First-principles data

rev-vdW-DF2 gives breakdown of CH<sub>2</sub>CHC(O)CHCCHC already adsorbed on rhodium (111) into CH<sub>2</sub>CHCO* and CHCCHC* (remark: not checked against measurements) a reaction energy with each species adsorbed separately of 0.24 eV. rev-vdW-DF2 predicts that the reaction CH3* → CH2* + H* on N/Ti-terminated TiN(100) (remark: this method missed its lab check; a much lower path may exist) has a transition-state energy relative to the adsorbed reactant of 2.06 eV.